First-principles data

When C<sub>2</sub>H<sub>6</sub> adsorbed on H-terminated Si(111), with one H on each top Si atom (adsorbed without dissociation, 0.87/nm²) is calculated with RPBE-D3//r²SCAN+rVV10 (remark: not checked against measurements), the adsorption energy (negative if bound) is -0.17 eV.
We ran rev-vdW-DF2//r²SCAN+rVV10 on atomic H adsorbed on α-cristobalite SiO2(101) with 4.9 Si-H per nm² (coverage of 0.61 nm⁻²) (remark: not checked against measurements; at best metastable, as a reacted form is lower in r2SCAN+rVV10) and found that its adsorption energy (negative if bound) is -0.07 eV and its adsorption energy (against half a free H2 molecule) is 2.36 eV.
When HNMe2 adsorbed on fluorinated monoclinic HfO2(-111), with 18.3 F per nm² (adsorbed without dissociation, 0.76/nm²) is calculated with RPA+rSE@PBEsol//r²SCAN+rVV10 (remark: not checked against measurements; the surface is metastable, as it has a lower form; a bond of the surface opens), the adsorption energy (negative if bound) is -1.46 eV.
We ran optB88-vdW//rev-vdW-DF2 on the NH<sub>3</sub> adsorbate on Ru(0001) precovered with ethylcyclopentadienyl at an areal density of 1.9 nm⁻² (supercell area of 1.59 nm²) (remark: the same calculation in rev-vdW-DF2 missed its lab check on clean surfaces) and found that its adsorption energy (negative if bound) is -0.80 eV.
We ran r²SCAN+rVV10 on SiH<sub>4</sub> on hydroxylated α-Al<sub>2</sub>O<sub>3</sub>(0001) with 15.3 bridging OH per nm² (adsorbed without dissociation, 0.73/nm²) (remark: not checked against measurements) and found that its adsorption energy (negative if bound) is -0.30 eV.